Zr$_{4}$CN$_{3}$ (space group Pmmm, No. 47), Se$_\text{C}$ defect, 1 of 4 replaced by DFT (PBE) -> lattice constant a 3.314 Å, lattice constant b 4.683 Å, lattice constant c 6.613 Å, mean distance from the doped site to its 6 nearest neighbours 2.544 Å, change in volume per atom 3.762 %